DFT results

[MACE-MPA-0 (machine-learned potential)] Mn2Co3Pt3 (P-4m2): compression modulus = 203 GPa
[DFT (LDA)] Sn3Si3N8 (Pm), (010) plane strained biaxially by +2.4% (remark: doubtful): orientationally averaged effective hole mass (harmonic average) = 1.865 mₑ
[DFT-r2SCAN] ScAlN2 (P3m1) (remark: doubtful: it includes the strain energy of another functional's geometry): formation enthalpy = -1.70 eV/atom
[DFT-PBE] HfSiC2 (P3m1), (11-20) plane strained biaxially by -0.5%: lattice parameter along the a axis = 3.323 angstrom, c-axis length = 10.98 angstrom, crystallographic density D_x = 7.261 g/cc, average nearest-neighbor distance = 1.978 angstrom, minimum first-shell distance around C = 1.853 angstrom, largest C–ligand distance in the first coordination shell = 2.226 angstrom
[DFT-PBEsol] HfSi3C4 (P-4m2): calculated bandgap energy = 0.54 eV
[DFT-PBEsol] Cd5SeTe4 (R3m): orientationally averaged effective hole mass (harmonic average) = 0.123 mₑ
[DFT-PBEsol] NiNaF3 (Pm-3m) (remark: doubtful): crystallographic density D_x = 3.930 g/cc, average nearest-neighbor distance = 2.103 angstrom, lattice parameter along the a axis = 3.884 angstrom, average distance from the Na site to its 12 nearest neighbors = 2.746 angstrom
[DFT-PBEsol] InGa2AlO6 (Cm), (001) biaxial strain, ε_∥ = +1.5%, ε_⊥ = 0: E_strained − E_unstrained = 5.349 meV atom⁻¹, average in-plane stress (tensile positive) = 5.292 GPa
[DFT-PBEsol] ZrTa3Si4 (Pmm2): crystallographic density D_x = 9.597 g/cc, average nearest-neighbor distance = 2.642 angstrom, lattice parameter along the a axis = 3.388 angstrom, b = 7.889 angstrom, c-axis length = 4.832 angstrom, avg. 1NN shell distance (Ta site) = 2.851 angstrom
[PET-MAD-S 1.6 (machine-learned potential)] TiTaNbN3 (Pmm2), uniaxially strained by +2% along [001]: E_strained − E_unstrained = 6.423 meV atom⁻¹, uniaxial tensile stress (negative in compression) = 9.781 GPa
[DFT-PBEsol] LaNaTa2O7 (I-4m2): crystallographic density D_x = 6.551 g/cc, average nearest-neighbor distance = 2.033 angstrom, lattice parameter along the a axis = 3.885 angstrom, average distance from the Na site to its 4 nearest neighbors = 2.339 angstrom
[DFT (LDA)] GeBiGa3Te7 (P3m1): density of states within about 0.4 eV of the Fermi energy = 0.368 states/eV per atom
[DFT (LDA)] Ge2Ti2Te5 (P-3m1), (11-20) biaxial strain, ε_∥ = +1.5%, ε_⊥ = 0: density of states within about 0.2 eV of the Fermi energy = 0.722 states/eV per atom
[DFT-PBE] Rb2Sn2O5 (P4/mmm), uniaxially strained by -1.2% along [100]: c-axis length = 9.332 angstrom, crystallographic density D_x = 5.366 g/cc, average nearest-neighbor distance = 2.236 angstrom, minimum first-shell distance around Sn = 2.028 angstrom, largest Sn–ligand distance in the first coordination shell = 2.069 angstrom, avg. transverse strain ε_T = 0.505 %
[rev-vdW-DF2] Ge2SbBiS5 (P3m1): atomic volume = 22.9 Å^3/atom
[WC] Au4In7Sb (R3m) (remark: doubtful: it includes the strain energy of another functional's geometry): formation enthalpy = -0.20 eV/atom
[HSE06@PBE] rock salt AgCl (Fm-3m), at 1 GPa: calculated bandgap energy = 2.34 eV; vs experiment: AgCl (rock salt, Fm-3m) at ambient pressure: band gap 3.25 eV (indirect)
[DFT (LDA)] AuAlBr4 (Cmmm) (remark: doubtful: it includes the strain energy of another functional's geometry): formation enthalpy = -0.85 eV/atom
[DFT (LDA)] CrPdOSe (Cm), +3.38% [010]/[100] shear strain: average nearest-neighbor distance = 2.057 angstrom, minimum first-shell distance around Se = 2.335 angstrom, largest Se–ligand distance in the first coordination shell = 2.427 angstrom
[DFT-PBEsol] Ga2AlBN4 (Cm): electron effective mass m* = 0.30 mₑ
[r2SCAN+SOC] InBGe (P63/mmc) (remark: doubtful): density of states within about 0.2 eV of the Fermi energy = 0.185 states/eV per atom
[DFT-r2SCAN] h-BN (P63/mmc), +1.5% biaxial strain in the (0001) plane (remark: doubtful): orientationally averaged effective hole mass (harmonic average) = 1.004 mₑ
[CHGNet 0.3.0 (machine-learned potential)] zinc blende InSb, +1% strain along the [001] axis, no transverse cell relaxation: E_strained − E_unstrained = 0.497 meV atom⁻¹, uniaxial tensile stress (negative in compression) = 0.476 GPa
[DFT-PBEsol] Li2BiNbO6 (R3): calculated bandgap energy = 1.51 eV